Calculated properties

| formula | space group | case | functional | remark | result |
|---|---|---|---|---|---|
| oxidative addition reaction RuCl2(CO)2 + NH3 → RuH(NH2)Cl2(CO)2 in the gas phase | - | - | transition-state theory with Eckart tunneling on CCSD(T)//ωB97X-D3(BJ) | the same calculation in ωB97M-V missed its lab check on rates; may be far slower at low pressure; the pair may be trapped as a complex; its basis overbinds saddles with such heavy atoms, so the barrier is probably too low | log10 of the high-pressure-limit rate constant (cm³ molecule⁻¹ s⁻¹) at 100 °C -22.7; log10 of the high-pressure-limit rate constant (cm³ molecule⁻¹ s⁻¹) at 200 °C -20.8; log10 of the high-pressure-limit rate constant (cm³ molecule⁻¹ s⁻¹) at 300 °C -19.5; log10 of the high-pressure-limit rate constant (cm³ molecule⁻¹ s⁻¹) at 400 °C -18.5 |
| Na+Ga co-substituted rocksalt ZnO (cation-site fractions: 25% Na, 25% Ga) | - | stress-free, one quasi-random Zn24Na12Ga12O48 cell | PBEsol | the same calculation in r2SCAN+rVV10 missed its lab check | energy relative to the wurtzite phase 4.1 meV per formula unit |
| hydrogen interstitial close to the amorphous Al2O3/amorphous SiO2 interface | - | 0.3 Å into the amorphous SiO2 from interface 2, bonded to 1 O at charge +1, bonded to 1 Al at charge -1 | r2SCAN | one site in one model; a lower state of another sort isn't counted; the H stays a proton, with its electrons on the stack's own atoms; its depth differs with its charge; the same calculation in HSE06 missed its lab check | U_eff (q = 0) -2.70 eV |
| zinc oxide ZnO | - | Ru_Zn center, charge +1, spin 5/2, about C3v symmetry, nucleus: Zn with 4 O at 1.95 to 2.02 Å, 3.29 Å from the atom with the most spin, mean of 3 alike | r2SCAN on HSE06 geometries | - | quadrupole coupling constant of ⁶⁷Zn 11.1 MHz; net spin within the atom's Voronoi cell 0.009 electrons |
| solid Al2(C7H13N2)2(Me)4 (C7H13N2 has SMILES CC(C)[N-]C1=NCCC1) | - | molecular crystal, space group P21/c, 2 formula units per primitive cell | rev-vdW-DF2 | - | average aluminum–nitrogen bond length 1.942 Å; average aluminum–carbon bond length 1.995 Å; closest approach of carbon and hydrogen atoms in different molecules 2.81 Å; min. intermol. H-H dist. 2.34 Å; min. intermol. C-C dist. 3.65 Å; closest approach of aluminum and carbon atoms in different molecules 4.36 Å |
| h-BN | - | In_B center | DD-RSH-CAM | a further charge may be stable | maximum stable charge state, q_max 1 e; lowest stable defect charge state -2 e |
| initially clean Al(111) after adsorption of 14.5 O atoms per nm² | - | 0.83 nm² cell | r2SCAN+rVV10 | from a provisional projection | initial-state average ICOHP of the back bonds to Al left unbroken, for surface Al that gains 3 added O neighbors -1.97 eV; final-state average ICOHP of the unbroken back bonds to Al of surface Al atoms having 3 added O neighbors -1.13 eV |
| diamond cubic Si | Fd-3m | Pd on Si's site next to interstitial H, charge 0, spin 1/2, about C1 symmetry, nucleus: Si with 4 Si at 2.35 to 2.36 Å, 3.85 Å from the atom with the most spin | PBEsol on HSE06 geometries | - | net spin within the atom's Voronoi cell 0.026 electrons |
| ionizing collision of an electron with a free CH2ClBr molecule producing CH2Br + Cl⁺ + 2e | - | - | ωB97M-V//ωB97X-D3(BJ) | - | Eth (thermochemical, 0 K) 16.39 eV |
| gaseous trimethoxy(methyl)silane (SiMe(OMe)3) | - | O atom (bonded to C and Si; one of 3 alike), isolated molecule | RPBE ΔSCF on r2SCAN+rVV10 geometries | - | EB(O 1s) (E_vac = 0, calibrated to one experimental line) 537.74 eV; O 1s BE shift from O with 2 bonded H neighbors in H2O vapor -2.16 eV |
| Cl-covered cubic TaN(100) at a coverage of 20.8 Cl atoms/nm², starting from the clean surface | - | reaction 1/2 Cl2(g) → Cl(surface), 0.77 nm² cell | r2SCAN+rVV10 | not checked against measurements; a rebuilt layer, which a real surface needn't reach; r2SCAN+rVV10's magnetism here may be an artefact; the slab may be too thin; the starting surface has a lower form | mean reaction energy between zero coverage and this coverage -2.32 eV; interval-averaged reaction energy (coverage from 15.6/nm² to the current coverage) -2.05 eV |
| bare Co(0001) | - | reaction MoO2Cl2 → MoO2Cl* + Cl* at a full inhibitor layer of aniline (bound by aniline → C6H6N* + ½ H2; 2.0 per nm²), 1.47 nm² cell | r2SCAN+rVV10 | not checked against measurements; a higher saddle may lie on the way; from a constrained structure, not a true saddle; the inhibitors move aside, over an unknown barrier | transition-state energy relative to the separated reactants -2.64 eV |
| P42/mnm phase of SnO2 in which antimony substitutes for 2.08% of the tin atoms (5.7×10²⁰ dopants per cm³) | - | periodic array of neutral dopants, at the undoped r2SCAN lattice | r2SCAN | not checked against measurements | average linear lattice strain if the cell were allowed to relax 0.095 %; Δc/c upon cell relaxation 0.124 %; lattice strain perpendicular to the c axis upon cell relaxation 0.080 %; doping-induced linear strain coefficient β (ε = βN) 1.65 Å^3; calculated energy gap change attributable purely to doping-induced lattice strain -0.034 eV |
| amorphous In-Ga oxide (In:Ga = 1:5) | - | Ga atom (bonded to 5 O; 3.44 Å from the defect) at an O vacancy (charge 0; the missing O was bonded to 4 Ga; nearest metals Ga at 1.3 Å, Ga at 1.6 Å, Ga at 2.3 Å, Ga at 2.3 Å and Ga at 3.4 Å) | r2SCAN | not checked against measurements; a learned potential made the glass; with the core hole its sign may differ | Ga 1s XPS binding energy shift (initial-state approximation) referenced to the mean of all Ga sites in the defect-free film 0.12 eV; ΔEB(Ga 1s, initial state) with respect to the same site in the defect-free cell 0.07 eV |
| Zn impurity at the coincidence-matched Ru(0001)/Ta(110) (bcc) heterointerface | - | one solute atom per 0.76 nm², matched at 6:5 surface cells, rotated by 19.5°, Ta strained by 0.2% and -1.8% | PBEsol | the same calculation in r2SCAN missed its lab check; an idealized interface, with no sites tried inside the Ta; the conductor would break within itself first | Δ(2γ_int) per solute atom in the Rice-Wang model, solute on the Ta fracture surface (negative = embrittling) -0.40 eV |
| an isolated pair of neutral Rb and Tc atoms | - | lowest electronic state found, relative to the separate atoms | scalar-relativistic LDA | not checked against measurements | interaction energy at a separation of 0.3 Å 9748.1 eV; interaction energy at a separation of 0.4 Å 4619.0 eV; interaction energy at a separation of 0.45 Å 3306.9 eV; interaction energy at a separation of 0.5 Å 2356.4 eV; interaction energy at a separation of 0.6 Å 1291.7 eV; interaction energy at a separation of 0.7 Å 771.5 eV |